Computed values

Task: estimate the r2SCAN result for IrTe2 [C2/m, #12] (-1% biaxial strain parallel to (001)).
Answer: distance from Te to its farthest first-shell neighbor 2.973 Å and (001) out-of-plane strain 1.157 %

Q: What does PBEsol give for ordered PbSnS1.2Te0.8 [Cm, #8] (-2.4% biaxial strain parallel to (100))?
A: The distance from Te to its farthest first-shell neighbor is 3.368 Å and the (100) out-of-plane strain is 0.974 %.

Q: What does rev-vdW-DF2 give for Sn2Ge2SeS2Te [Pm] (+0.8% uniaxial strain along [001])?
A: The distance from Te to its farthest first-shell neighbor is 2.923 Å and the mean lateral strain ε_lat is -0.148 %.

Q: What does PBE+D3(BJ) give for IrPtS2Te2 [Cm, #8] (+0.75% biaxial strain parallel to (001))?
A: The distance from Te to its farthest first-shell neighbor is 2.639 Å and the (001) out-of-plane strain is -0.685 %.

Task: estimate the PBE+D3(BJ) result for ordered W0.5Mo0.5Te2 [Pm, #6] (+1% biaxial strain parallel to (001)).
Answer: distance from Te to its farthest first-shell neighbor 2.830 Å and (001) out-of-plane strain -1.062 %

Task: estimate the PBE+D3(BJ) result for VPtTe4 [P2/m, #10] (-1% biaxial strain parallel to (001)).
Answer: distance from Te to its farthest first-shell neighbor 2.744 Å and (001) out-of-plane strain 1.087 %

Task: estimate the PBE+D3(BJ) result for Te2As2S [C2/m, #12] (+1.2% biaxial strain parallel to (100)).
Answer: distance from Te to its farthest first-shell neighbor 3.041 Å and (100) out-of-plane strain -0.703 %

Task: estimate the PBE result for ordered Cd0.25Hg0.75S0.25Te0.75 [Pmm2, #25].
Answer: distance from Te to its farthest first-shell neighbor 2.898 Å

Task: estimate the PBEsol result for ordered ZnS0.1Se0.8Te0.1 [Cm, #8] (-3% biaxial strain parallel to (001)).
Answer: distance from Te to its farthest first-shell neighbor 2.583 Å and (001) out-of-plane strain 2.473 %

Task: estimate the PBEsol result for BiVTe4 [P2/m] (-1.2% biaxial strain in the (001) plane).
Answer: distance from Te to its farthest first-shell neighbor 2.693 Å and (001) out-of-plane strain 0.733 %

Task: estimate the PBE result for marcasite FeTe2 [Pnnm, #58] (ε_[010] = -1%, uniaxial).
Answer: distance from Te to its farthest first-shell neighbor 2.567 Å and mean lateral strain ε_lat 0.156 %

Q: What does PBEsol give for ordered Mg0.5Cd0.25Hg0.25Te [Cm, #8] (+0.75% biaxial strain parallel to (001))?
A: The distance from Te to its farthest first-shell neighbor is 2.838 Å and the (001) out-of-plane strain is -0.924 %.

Q: What does rev-vdW-DF2 give for ordered MoS0.25Te1.75 [Cm, #8] (+2% biaxial strain parallel to (001))?
A: The distance from Te to its farthest first-shell neighbor is 2.756 Å and the (001) out-of-plane strain is -0.770 %.

Q: What does r²SCAN+rVV10 give for a sheet of Ge2SeTe (-2% uniaxial strain in its plane, at right angles to a shortest lattice vector) (remark: doubtful: two programs disagree under rev-vdW-DF2)?
A: The distance from Te to its farthest first-shell neighbor is 3.451 Å.

Task: estimate the LDA result for ordered InTe0.5S0.5 [Fmmm, #69].
Answer: distance from Te to its farthest first-shell neighbor 2.791 Å

Q: What does PBE+D3(BJ) give for ordered NbWSe3.5Te0.5 [Cm, #8] (-1.5% biaxial strain parallel to (100))?
A: The distance from Te to its farthest first-shell neighbor is 2.760 Å and the (100) out-of-plane strain is 0.556 %.